* chlorine-covered silicon (110) surface, neutral N atom on Si's site, surface cell area 1.25 nm²: r2SCAN+rVV10 (remark: includes the strain of a crowded layer) mean length of the N atom's bonds to the host (in the sixth atomic layer) 1.85 Å, mean length of the N atom's bonds to the host (in the top atomic layer, without that site's Cl) 1.81 Å